Computed values

When ScCu2GaO4 (space group P312) (+3% biaxial strain in the (0001) plane, other dimensions held) is calculated with DFT-PBEsol, the mean distance to the nearest neighbour is 1.907 Å, the shortest distance from O to its first shell of neighbours is 1.843 Å and the longest distance from O to its first shell of neighbours is 2.159 Å.